Calculations on Sr2Ni3PtSn4 [P-4m2] with r2SCAN meta-GGA yield a ρλ product along the least favorable axis of 35.6 ×10⁻¹⁶ Ω m².
Calculations on Ti3Ta2Mn3 [Immm] with r2SCAN meta-GGA yield a ρλ product along the least favorable axis of 15.8 ×10⁻¹⁶ Ω m² and a spin polarisation of the current of -16 %.
Calculations on TaFe2Pt [I-4m2] with r2SCAN meta-GGA yield a ρλ product along the least favorable axis of 12.1 ×10⁻¹⁶ Ω m² and a spin polarisation of the current of 1 %.
With r2SCAN meta-GGA, we obtain for Ca4Pd2PtAg [R-3m] a ρλ product along the least favorable axis of 22.0 ×10⁻¹⁶ Ω m².
With r2SCAN meta-GGA, we obtain for Y6Rh2S [P21/c] a ρλ product along the least favorable axis of 39.7 ×10⁻¹⁶ Ω m² and a spin polarisation of the current of -14 %.
Calculations on CaIr2AlSi [P4/nmm] with r2SCAN meta-GGA yield a ρλ product along the least favorable axis of 18.3 ×10⁻¹⁶ Ω m².
Calculations on LaPd4Al8 [I4/mmm] with r2SCAN meta-GGA yield a ρλ product along the least favorable axis of 18.9 ×10⁻¹⁶ Ω m².
Calculations on La3Ir4P4 [Immm] with r2SCAN meta-GGA yield a ρλ product along the least favorable axis of 76.2 ×10⁻¹⁶ Ω m².